Simulation summary

We ran r2SCAN on Na2HgCdF8 (space group P-1) and found that its spin polarisation of the current is 100 %.
When Ag6NpCl12 (space group R-3) is calculated with r2SCAN+U, the spin polarisation of the current is 8 %.
We ran r2SCAN+rVV10 on EuLu2Te4 (space group P2/m) and found that its spin polarisation of the current is 97 %.
When Ba2CaF8 (space group C2/m) is calculated with r2SCAN, the spin polarisation of the current is -100 %.
We ran r2SCAN+U on Ba3NiO5 (space group I4/mcm) and found that its spin polarisation of the current is -100 %.
We ran r2SCAN+U+rVV10 on KV2Br6 (space group C2/m) and found that its spin polarisation of the current is 100 %.
When Sr8NiMn2N8 (space group C2/m) is calculated with r2SCAN, the spin polarisation of the current is 100 %.
We ran r2SCAN+rVV10 on Rb2MnSe3 (space group Cmcm) and found that its spin polarisation of the current is 100 %.